Within r2SCAN + Landauer transport, the asymmetric 40.5° grain boundary (5 -14 3)/(-5 -13 6) (Σ23) in CsCl-type RhAl (remark: this method missed its lab check on pure metals' clean boundaries; a form of nearly equal energy has another resistance; may not be converged) is found to have a specific resistance of 3.53 fΩ m², an average probability that an electron coming from the (5 $\bar{1}$4 3) grain is reflected of 61.3 %, an average probability that an electron coming from the ($\bar{5}$ $\bar{1}$3 6) grain is reflected of 60.1 % and a Landauer conductance per unit area of 0.1719 ×10¹⁵ S/m². the Σ7 (111) twist grain boundary in fcc Ir was studied in PBEsol with spin–orbit coupling + Landauer transport (remark: the same calculation in r2SCAN missed its lab check; may not be converged), where its specific resistance equals 0.506 fΩ m², its mean probability of electron backscattering at the interface equals 47.9 % and its Landauer conductance per unit area equals 0.9461 ×10¹⁵ S/m². Within PBEsol + Landauer transport, the Σ15 (5-12)[11-2] symmetric tilt grain boundary in fcc Al (remark: the same calculation in r2SCAN missed its lab check) is found to have a specific resistance of 0.271 fΩ m², a mean probability of electron backscattering at the interface of 29.1 % and a Landauer conductance per unit area of 1.071 ×10¹⁵ S/m². Within PBEsol + Landauer transport, the asymmetric 90.0° tilt grain boundary about [110], (-1 1 0)/(0 0 -1) in CsCl-type NiAl (remark: the same calculation in r2SCAN missed its lab check on pure metals' clean boundaries; a form of nearly equal energy has another resistance) is found to have a specific resistance of 0.733 fΩ m², an average probability that an electron coming from the ($\bar{1}$ 1 0) grain is reflected of 43.6 %, an average probability that an electron coming from the (0 0 $\bar{1}$) grain is reflected of 41.5 % and a Landauer conductance per unit area of 0.5803 ×10¹⁵ S/m².